Computed values

rev-vdW-DF2 run on the reaction BC* → B* + C* on Si-terminated NbSi2(10-12) (remark: the saddle has no imaginary mode on a rigid slab; the surface itself rearranges; the barrier may be too low, as DFT didn't follow the whole path) finished: boron-carbon distance in the activated complex (bond being broken) = 2.64 Å, q_Bader(ads) at the TS = -2.96 e, ΔZPE‡ (forward) = -0.05 eV
HSE06//r²SCAN+rVV10 run on fluorinated rutile SnO₂(110) with 4.7 terminal F/nm² and 4.7 bridging F/nm², plus 3.1 adsorbed HF/nm², cell area 1.29 nm² (remark: a rebuilt layer, which a real surface needn't reach; sensitive to the slab's thickness) finished: ΔE_vac vs. the unmodified surface (referenced to the potential deep in the slab) = -0.08 eV
r²SCAN-D4//ωB97X-D3(BJ) run on gaseous RhCl4, name: rhodium tetrachloride finished: electronic energy of the S = 3/2 state relative to the S = 1/2 state = 0.01 eV
r²SCAN+rVV10 run on Si(100) 2×1 with both atoms of every dimer bearing one H, etch step (*Ge)2(*SiH)SiF + HF(g) + H2O(g) → (*Ge)2SiF2 + *SiH2 + H2O(g) (HF breaking the Si-Si dimer bond, with H2O as the proton's relay; Ge in place of two of the site's Si neighbours), cell area 1.18 nm² (remark: this method missed its lab check on barriers) finished: E(TS) − E(adsorbed state) = 1.02 eV, ETS − E_separated reactants = 0.19 eV, activation energy of the reverse reaction, measured from the adsorbed products = 2.02 eV
rev-vdW-DF2//r²SCAN+rVV10 run on bare Ru(0001), reaction Ru(EtCp)2 → C14H17Ru* + H* (by C-H scission; Ru(EtCp)2 = bis(ethylcyclopentadienyl)ruthenium) at a full inhibitor layer of benzenethiol (bound by PhSH → C6H5* + S* + ½ H2; 1.9 per nm²), 1.57 nm² cell (remark: not checked against measurements; an unconfirmed saddle; the inhibitors move aside, over an unknown barrier) finished: energy of the transition state with respect to the separated reactants = 2.69 eV, surface reaction barrier starting from the adsorbed state = 3.46 eV, inhibitor-induced shift in transition-state energy (inhibited minus uninhibited surface, each at its best site) = 4.52 eV
one-shot HSE06 on r²SCAN+rVV10 orbitals and geometries run on unsupported 4-cation-layer (001) slab cleaved from ferroelectric o-HfO₂ (Pca21), polar along c, unpassivated, lateral cell optimized, areas and face polarities as cut (remark: not checked against measurements; the film left that phase as it relaxed, and what it became depends on the search; the k-mesh can miss a band edge) finished: ionisation energy EI on the P+ side = 9.23 eV, ionisation energy I of the surface with negative bound charge = 9.23 eV, χ (P⁺ surface) = 2.98 eV, electron affinity (negative polarization face) = 2.97 eV, calculated Eg (counting any surface states) = 6.25 eV
HSE06 on r²SCAN geometries run on amorphous InGaZnO₄ with a low mass density of 4.75 g cm⁻³, O atom (bonded to 2 In and 1 Zn; 3.89 Å from the defect) at interstitial H (charge +1; as a hydroxyl; nearest metals In at 2.5 Å, In at 2.6 Å, In at 2.7 Å, Zn at 2.9 Å and Ga at 3.2 Å) (remark: such values missed their lab check; a learned potential made the glass) finished: ¹⁷O quadrupolar coupling constant C_Q = 4.88 MHz
CCSD(T)//ωB97X-D3(BJ) run on electron-induced loss of a singly charged oxygen cation from gas-phase BOCl₂ leaving neutral BCl₂ and 2 free electrons (remark: not checked against measurements) finished: Eth (thermochemical, 0 K) = 19.24 eV
ωB97M-V//ωB97X-D3(BJ) run on electron-induced loss of a singly charged chlorine cation from gas-phase TiH₂Cl₂ leaving neutral TiH₂Cl and 2 free electrons (remark: not checked against measurements) finished: Eth (thermochemical, 0 K) = 17.20 eV
r²SCAN-D4//ωB97X-D3(BJ) run on gaseous TaHCl⁻, triplet, anion of: chlorohydridotantalum (remark: a ground state's spin is unsure) finished: Eel(quintet) − Eel(triplet) = -0.13 eV
r²SCAN on r²SCAN+rVV10 geometries run on hydrogenated amorphous silicon carbonitride (SiCN:H) with 39% H (modelled as Si36N22C28H54), reaction Si-CH3 + NH3 → Si-NH2 + CH4 of one molecule with one Si-CH3 bond, at one 1.87 Å bond picked for a low transition state, with the attacked Si bonded to 2 N and 2 C, and the leaving C to 3 H and 1 Si at angles of 109°, 110° and 114° to the bond (remark: not checked against measurements; the glass is a bond-switching model) finished: insertion energy of the intact molecule from the gas phase to a site beside the bond in the empty glass = -0.06 eV
LAK run on D022 Al₃Hf, DFT-r2SCAN optimised crystal structure finished: ρ₀λ product along a (constant mean free path approximation) = 14.8 ×10⁻¹⁶ Ω m², resistivity–mean free path product for transport along c, constant-λ approximation = 15.9 ×10⁻¹⁶ Ω m², ρ·λ (constant-MFP model, with ρ taken as 3/Tr σ) = 15.1 ×10⁻¹⁶ Ω m²